Computed values

Within optB88-vdW, trigonal intermetallic Hf$_2$NiCu$_3$Al$_2$ in P3m1, #156 is found to have a density of states within about 0.4 eV of the Fermi energy of 0.440 states/eV per atom.

Within r²SCAN+SOC, the point defect Pb$_{\mathrm{Al}}$ in tetragonal intermetallic SrScPd$_2$Al in I$\bar{4}$m2, #119 (1 in 5) is found to have a density of states within about 0.4 eV of the Fermi energy of 0.674 states/eV per atom.

Within vdW-DF2, orthorhombic AuTlSb (gold thallium antimonide) in Pna2$_1$, #33 is found to have a density of states within about 0.4 eV of the Fermi energy of 0.386 states/eV per atom.

triclinic SnPtTe$_4$ (tin platinum telluride) in P$\bar{1}$, #2 was studied in LDA, where its density of states within about 0.4 eV of the Fermi energy equals 0.314 states/eV per atom.

The point defect Nb$_{\mathrm{Sc}}$ in cubic intermetallic YScRhNi in F$\bar{4}$3m, #216 (1 in 8) was studied in r²SCAN+SOC, where its density of states within about 0.4 eV of the Fermi energy equals 0.642 states/eV per atom.

monoclinic intermetallic Ta$_7$Mo in P2/m, #10 was studied in OFR2, where its density of states within about 0.4 eV of the Fermi energy equals 1.214 states/eV per atom.

ZrMo3S8 in Imm2 was studied in v2-sregTM, where its density of states within about 0.4 eV of the Fermi energy equals 0.290 states/eV per atom.

Cs2La2Bi2S in I4/mmm was studied in HSEsol, where its density of states within about 0.4 eV of the Fermi energy equals 0.315 states/eV per atom.